[HSE] In4Al2NP5 (space group Pm), Ge substituting for Al (site 2 of 2), 1 in 4: calculated width of the largest electronic gap close to EF = 0.261 eV, calculated energy of the lowest unoccupied state relative to the highest occupied state = 0.000 eV
[HSE12s] As2LaLi3 (space group P-3m1, No. 164), (10-10) facet, 18.7-Å-thick slab: calculated Eg^dir = 0.838 eV
[vdW-DF-cx] GaPtRh2Sc4 (space group R-3m, No. 166), neutral V_Ga center, 32-atom supercell: N(E) within ~0.4 eV of EF = 0.584 states/eV per atom
[GGA-PBEsol] Cr4Al (space group I4/m), (110) surface, 18.1 Å film: surface energy σ = 3.72 J m-2
[r²SCAN] Ag3PS4 (space group Pmn21, No. 31), Mg_P center, 1 of 4 replaced: energy of substitution = 0.83 eV
[GGA-PBEsol] BiFS (space group P63mc, No. 186), (11-20) facet, 6.0-Å-thick slab: electron affinity = 3.52 eV
[HSE] MgZr2Sn (space group I4/mmm), (100) surface, 4.3 Å film (remark: doubtful: it includes the strain energy of another functional's geometry): surface energy σ = 1.38 J m-2
[vdW-DF3-opt1] Ca5LaN4 (space group C2/m, No. 12) (remark: doubtful: it includes the strain energy of another functional's geometry): formation energy per atom = -1.05 eV atom⁻¹
[GGA-PBEsol] Fe11MnNi2Pd2Pt4 (space group I4mm, No. 107): ρ_calc = 11.92 g/cm^3, mean nearest-neighbour distance = 2.522 Å, unit cell dimension a = 3.777 Å, c-axis lattice parameter = 34.77 Å, average distance from Fe to its 12 nearest neighbors = 2.586 Å, average distance from Mn to its 12 nearest neighbors = 2.571 Å
[DD-r2SCANH] GaInO3 II: calculated width of the largest electronic gap close to EF = 4.362 eV, calculated energy of the lowest unoccupied state relative to the highest occupied state = 4.362 eV [observed: GaInO3 (β-Ga2O3 type, C2/m): band gap 3.3 eV (approximate)]
[rVV10] ordered PtSe1.4Te0.6 (space group Cm, No. 8), 2D sheet, 1L (remark: doubtful): electron affinity = 4.75 eV
[r2SCAN+SOC] BrClTh (space group P21/m, No. 11) (remark: doubtful): N(E) within ~0.2 eV of EF = 0.407 states/eV per atom
[r²SCAN] GeNi4SiSr2 (space group P-3m1, No. 164), (10-10) facet, 3.5-Å-thick slab: electron work function = 3.59 eV
[GGA-PBEsol] InNp2Rh2 (space group P4/mbm, No. 127), (100) facet, 11.2-Å-thick slab: total magnetic moment per atom = 1.40 μ_B/atom
[r²SCAN] Bi3La8SnTe4 (space group R-3m, No. 166): N(E) within ~0.4 eV of EF = 0.426 states/eV per atom
[LDA] A15 SnTa3, La_Ta center, 1 of 24 replaced (remark: doubtful: it includes the strain energy of another functional's geometry): energy of substitution = 2.05 eV
[HLE16] Br6GeRbSb (space group P312, No. 149), (11-20) facet, 10.8-Å-thick slab: calculated electronic band gap = 2.59 eV
[HSE] Fe3O3Se2Sr2 (space group Pbam, No. 55), Sb_Se center, 1 of 8 replaced: M_tot per cell = 47 Bohr magnetons, maximum spin magnetic moment on a single atom = 3.509 Bohr magnetons
[LDA] CKN (space group Pmmn, No. 59), (001) facet, 21.1-Å-thick slab: ionisation energy = 6.40 eV
[LDA] AgTeI (space group C2/m), (010) surface, 6.3 Å film: electron work function = 5.48 eV
[vdW-DF3-opt2] As2BiSr5 (space group Fmmm, No. 69), Si_As center, 1 of 8 replaced: N(E) within ~0.4 eV of EF = 0.315 states/eV per atom
[r²SCAN] Ag2Au2Sr (space group I4/mmm, No. 139): N(E) within ~0.4 eV of EF = 0.328 states/eV per atom
[MS1] CTi4 (space group R-3m, No. 166), (10-11) facet, 10.3-Å-thick slab (remark: doubtful: it includes the strain energy of another functional's geometry): surface energy σ = 2.23 J m-2
[GGA-PBEsol] BaSb2Sn4 (space group R-3m, No. 166) (remark: doubtful): N(E) within ~0.4 eV of EF = 0.547 states/eV per atom